Computed values

| Formula | Symmetry | Functional | Result | observed |
|---|---|---|---|---|
| NaSbS2 | Cc | r2SCAN meta-GGA | density 3.42 g/cm^3; E_compound − E_competing phases 14 meV per atom; cohesive energy of the solid 3.18 eV/atom | NaSbS2 (β, NaCl type, high-temperature modification, Fm-3m): density 3.54 g/cm³ (directly measured, not X-ray density) |
| AlZrSb | No. 62 | DFT (PBEsol) | density 6.43 g/cm^3; density of states at the Fermi energy 0.19 per eV per atom | - |
| PdCa2 | No. 62 | DFT (PBEsol) | density 3.95 g/cm^3; density of states at the Fermi energy 0.47 per eV per atom | - |
| cadmium hexafluorozirconate | No. 148 | r2SCAN+rVV10 | density 4.41 g/cm^3; E_compound − E_competing phases 68 meV per atom; cohesive energy of the solid 5.03 eV/atom | - |
| α-hafnium nitride iodide | - | rev-vdW-DF2 | density 7.41 g/cm^3; E_compound − E_competing phases -107 meV per atom | - |
| Sr3Cu2CN4 | No. 5 | r2SCAN meta-GGA | density 4.71 g/cm^3; cohesive energy of the solid 4.67 eV/atom | - |
| calcium amidoborane | No. 5 | r2SCAN+rVV10 | density 1.38 g/cm^3; E_compound − E_competing phases 37 meV per atom; cohesive energy of the solid 3.68 eV/atom | - |
| ReScSi | No. 189 | DFT (PBE) | density 8.99 g/cm^3; E_compound − E_competing phases 26 meV per atom; cohesive energy of the solid 6.10 eV/atom; density of states at the Fermi energy 0.96 per eV per atom | - |